DFT results

Crystal, System, Method, Remark, Soft-mode frequency along a [cm-1], Soft-mode frequency along b [cm-1], Soft-mode frequency along c [cm-1], Soft-mode share of the ionic permittivity along a, Soft-mode share of the ionic permittivity along b, Soft-mode share of the ionic permittivity along c
perovskite cell of 8 BaTiO3 units with co-substitution of 6 Ba by Nd and 6 Ti by Al, "one quasi-random cell, stress-free, space group Ama2, pseudocubic axes a ≤ b ≤ c", LDA, the same calculation in r2SCAN+rVV10 missed its lab check, 175, 172, 172, 0.28, 0.19, 0.19
perovskite cell of 8 SrTiO3 units with co-substitution of 4 Sr by Ca and 4 Ti by Hf, "space group P1, single quasi-random configuration, relaxed stress-free cell, referred to pseudocubic axes a ≤ b ≤ c", r2SCAN+rVV10, "this method missed its lab check; the perovskite cell's tilts and polarity may come from its cation order; the cell is polar, so this may be a frozen ferroelectric's response; omits the quantum motion that keeps real SrTiO3 non-polar", 79, 56, 56, 0.13, 0.20, 0.07
"Sr5Ti4O13:La,Na (RP structure, 2 La_Sr and 2 Na_Sr per 2 f.u.)", "minimum-energy arrangement found, unstressed, space group P1, Ruddlesden-Popper parent axes a ≤ b", r2SCAN+rVV10, this method missed its lab check; its symmetry isn't settled; its force constants are noisier than usual, -20, -20, -20, 0.25, 0.21, 0.21
perovskite-phase SrZrO3 with 1 aluminum substituted for zirconium and 1 hydrogen interstitial for every 8 formula units, "stress-free P1 cell, most stable ordering found, pseudocubic frame with a ≤ b ≤ c", PBEsol, "the same calculation in r2SCAN+rVV10 missed its lab check; the cell is polar, so this may be a frozen ferroelectric's response", 57, 57, 66, 0.12, 0.14, 0.10
"In/V co-substituted rutile TiO2 (1 In and 1 V per 16 f.u., each replacing one Ti)", "lowest-energy configuration found, relaxed to zero stress, space group Cm, parent rutile axes with a ≤ b", PBEsol, "the same calculation in r2SCAN+rVV10 missed its lab check; the cell is polar, so this may be a frozen ferroelectric's response; undoped rutile TiO2 comes out much too soft", 71, 71, 92, 0.14, 0.14, 0.31
perovskite (BaZrO3)_8 cell with 1 Ba missing and Ta occupying 2 of the Zr positions, "most stable configuration found, fully relaxed, R-3m symmetry, pseudocubic a ≤ b ≤ c", PBEsol, the same calculation in r2SCAN+rVV10 missed its lab check, 94, 94, 94, 0.14, 0.14, 0.14
Ga-doped anatase TiO2 with 2 Ga substituting for Ti and 1 oxygen vacancy per 24 formula units, "zero-stress geometry in Pm, lowest-energy atomic arrangement found, directions of the perfect anatase cell, taking a ≤ b", r2SCAN+rVV10, this method missed its lab check, 253, 235, 330, 0.40, 0.25, 0.26
perovskite (SrZrO3)_8 cell with 1 O missing and Ga occupying 2 of the Zr positions, "most stable configuration found, relaxed to zero stress, Amm2, apc ≤ bpc ≤ cpc", PBEsol, "the same calculation in r2SCAN+rVV10 missed its lab check; the cell is polar, so this may be a frozen ferroelectric's response; its symmetry isn't settled", 66, 66, 93, 0.15, 0.15, 0.13
SrHfO3 perovskite (2 Nd_Sr + 1 Sr vacancy per 8 f.u.), "lowest-energy configuration found, zero stress, space group Pm, pseudocubic axes with a ≤ b ≤ c", LDA, the same calculation in r2SCAN+rVV10 missed its lab check, 91, 187, 261, 0.15, 0.15, 0.22